First-principles data

compound & symmetry & case & theory & result \\
\hline
RbCuTe & P4/nmm & (001)-plane biaxial strain: -0.5% & PBE & a-axis lattice constant 4.698 Å; lattice constant c 8.194 Å; volumetric mass density 5.079 g cm⁻³; mean distance to the closest neighbouring atom 3.020 Å; shortest Cu–X distance (X in the first shell) 2.749 Å; maximum first-shell Cu–neighbour separation r$_{max}$ 2.749 Å \\
Ga4Al2N5P & P3m1 & - & PBE & a-axis lattice constant 3.282 Å; lattice constant c 16.26 Å; volumetric mass density 4.749 g cm⁻³; mean distance to the closest neighbouring atom 1.977 Å \\
TiTaRuAl & Pmmm & - & PBEsol & a-axis lattice constant 3.243 Å; b 4.266 Å; lattice constant c 4.377 Å; volumetric mass density 9.784 g cm⁻³; mean distance to the closest neighbouring atom 2.680 Å \\
BaSrHfTiO$_{6}$ & Cm & +2% uniaxial strain parallel to [001] & r2SCAN & a-axis lattice constant 9.939 Å; b 5.688 Å; lattice constant c 5.834 Å; volumetric mass density 6.805 g cm⁻³; mean distance to the closest neighbouring atom 2.154 Å; shortest Ba–X distance (X in the first shell) 2.826 Å \\